When ordered Mg0.5Zn0.5O (P3m1) is calculated with WC, the effective mass of electrons is 0.24 m₀.
When SnSi4Ge5 (I-4) is calculated with AM05 (remark: doubtful), the effective mass of electrons is 0.27 m₀.
We ran GGA-PBEsol on ordered AlTa0.5Nb0.5O4 (P2) and found that its effective mass of electrons is 1.60 m₀.
We ran r2SCAN+SOC on a sheet of AlSe (remark: doubtful) and found that its effective mass of electrons is 0.50 m₀.
When ordered AlIn0.5Ga0.5O3 (R3) (at 2 GPa) is calculated with GGA-PBEsol, the effective mass of electrons is 0.29 m₀.
When ordered WSe0.25Te1.75 (P3m1) is calculated with rev-vdW-DF2 (remark: doubtful), the effective mass of electrons is 0.52 m₀.
When ordered GeSe0.5Te0.5 (Cm) (+1% biaxial strain in the (010) plane) is calculated with GLLB-SC, the effective mass of electrons is 0.27 m₀.
We ran revPBE on an atomically thin sheet of In5GaTe2Se4 (-3% biaxial strain in its plane) and found that its effective mass of electrons is 0.20 m₀.
We ran LDA on ordered Mg0.4Zn0.6O (I-4m2) (+0.75% uniaxial strain along [001]) and found that its effective mass of electrons is 0.23 m₀.
We ran r²SCAN on HfGeN2 (C2/m) and found that its effective mass of electrons is 0.63 m₀.
When CuAlSe2 (R-3m) is calculated with PBE+D3(BJ), the effective mass of electrons is 0.35 m₀.
We ran GGA-PBEsol on Al3As2Sb (Cm) (+1% biaxial strain in the (001) plane) and found that its effective mass of electrons is 0.34 m₀.